crystal, space group, system, functional, remark, result, lab value
trigonal Ga2PAs, P3m1, +0.8% uniaxial strain along [0001], HSE06@PBE, -, calculated direct band gap 1.588 eV, "GaP0.5As0.5 (alloy, F-43m): smallest direct gap 2.04 eV (polycrystal, 1e+17 carriers per cm³, 300 K, electroreflectance)"
rhombohedral SrMgSeTe, R3m, -, PET-OMat-S (machine-learned potential), -, elastic stiffness coefficient c44 24.43 GPa, -
tetragonal LaVO4, I41/amd, +2% biaxial strain in the (100) plane, r2SCAN, doubtful, directionally averaged hole effective mass (harmonic mean) 1.540 m0, -
tetragonal Pb4SnSe5, I4/mmm, -0.8% biaxial strain in the (001) plane, SevenNet-0 (machine-learned potential), -, ΔE vs. the undeformed cell 1.306 meV atom⁻¹; average of the two in-plane principal stresses (tension taken as positive) -0.906 GPa, -
orthorhombic TaNbSb2, Imm2, -, HSE06, -, calculated band gap 0.00 eV, -
tetragonal FeCoPt, I4mm, on the lattice of FeCoNi, revTPSS, -, total magnetic moment per atom 1.48 μB/atom, -
tetragonal MnCoPt3Ni3, P-4m2, -, WC, -, total magnetic moment per atom 1.12 μB/atom, -
GdSeS, P4/nmm, +3.38% shear strain between [100] and [001], PBE, -, total magnetic moment per atom 2.31 μB/atom, -
SiGe7, P-43m, -, PBEsol, -, mean atomic volume 22.7 A^3/atom, -
tetragonal PbSn4Te5, I4/mmm, +2% uniaxial strain along [100], PET-MAD-S 1.6 (machine-learned potential), -, ΔE vs. the undeformed cell 1.482 meV atom⁻¹; axial stress under uniaxial loading (tensile positive) 0.719 GPa, -
trigonal SbBP2, P3m1, -, PBE, -, elastic stiffness coefficient c44 -6.77 GPa, -
rhombohedral Li3ZnSn, R3m, +3.6% uniaxial strain along [0001], PET-MAD-S 1.6 (machine-learned potential), -, ΔE vs. the undeformed cell 5.381 meV atom⁻¹; axial stress under uniaxial loading (tensile positive) 2.700 GPa, -